Calculated properties

crystal  space group  functional  computed band gap [eV]  observed
LiCu3ZnSi2S7  P1  HSE06  3.01  -
KYNb2Cl12  P4/mcc  G0W0 with spin-orbit coupling  3.52  -
tantalum pentoxide  C2  HSE06  3.80  Ta2O5 (phase not stated): band gap 4.0 eV (n-type)
MgNiSb2O7  P-1  r2SCAN+U  1.79  -